DFT results

When the Sn–Bi pair (neutral atoms, isolated) (collision: head-on, energy: CM frame, electronic state: lowest found) is calculated with scalar-relativistic LDA (remark: not checked against measurements; lacks spin-orbit coupling, which matters here), the minimum approach distance at an energy of 1 eV is 2.022 angstrom, the minimum approach distance at an energy of 3 eV is 1.943 angstrom, the minimum approach distance at an energy of 10 eV is 1.779 angstrom, the minimum approach distance at an energy of 30 eV is 1.560 angstrom and the minimum approach distance at an energy of 100 eV is 1.287 angstrom.